According to r2SCAN with half a core hole, an O atom (neighbours Ga at 1.92 Å (which has 4 O), Ga at 1.93 Å (4 O), In at 2.14 Å (5 O); 2.51 Å from the defect) at an O vacancy (charge +2; the missing O was bonded to 1 In and 3 Ga; nearest metals Ga at 2.2 Å, In at 2.3 Å, Ga at 2.5 Å, Ga at 2.6 Å and Ga at 3.0 Å) in amorphous In-Ga-Zn-O (In:Ga:Zn = 1:3:2) (1 eV broadening, energy scale calibrated to ZnO's measured peak) (remark: such values missed their lab check; a learned potential made the glass) has an onset of the O K-edge absorption (where the cross-section reaches 0.25 Mb) of 531.86 eV, a centroid of the O K-edge absorption (over 528 to 548 eV) of 538.58 eV, a peak energy of the O K-edge absorption (1st of 4 peaks) of 533.9 eV, a peak energy of the O K-edge absorption (2nd of 4 peaks) of 538.0 eV, a peak energy of the O K-edge absorption (3rd of 4 peaks) of 543.7 eV and a peak energy of the O K-edge absorption (4th of 4 peaks) of 546.2 eV.
According to r2SCAN+rVV10, the reaction GeH3* → GeH2* + H* (decomposition of an adsorbed fragment; the group's H moves to a surface Si atom that is two bonds from its site, and its Ge atom bonds to a surface Si atom that is bonded to its site) at the two atoms of one dimer (Si-GeH3 and Si-H) on otherwise clean Si(001)-2×1, strained by +3.0% in its plane (2.51 nm² cell) (remark: a bare dimer is flat rather than buckled in some state; on this stretched face a flat dimer may be lower; the path was followed in a higher electronic state) has a zero-point correction to the reaction energy of 0.01 eV.
According to r2SCAN with HSE06 band edges, Fe in an interstitial position in FeSi-type RuSi (P2_13, No. 198) (with the pure elements as reservoirs) (remark: an unsure finite-size correction; a lower state may be missing; not checked against measurements) has a formation energy with Fermi level in mid gap of 4.14 eV and a most stable charge with Fermi level in mid gap of 0.00 e.
At the ωB97M-V/SMD//B3LYP-D4 level, the aqueous cleavage of the Sn-O bond of Sn(OH)3-OSn(OH)2CH3 (a cluster model of a tin-oxo resist) by H2O2 (keeping its O-O bond) (3 further explicit waters, etchant at 1 mol/L, a path on which the metal first binds the new group) (remark: this method missed its lab check; the change with temperature is unreliable; rough, as its top isn't a saddle; the metal has fewer neighbors than in many solids, so may react far more easily than its film; the metal may hold too few waters; ωB97M-V's barriers on metals are below measured ones; forms with a further bridge, which can be much lower, were left out) shows a Gibbs energy barrier at 80 °C (largest rise from the reactants or any minimum reached first) of 56.5 kJ/mol and a log10 of the Eyring rate per bond in s⁻¹ (80 °C, 1 mol/L of etchant) of 4.5.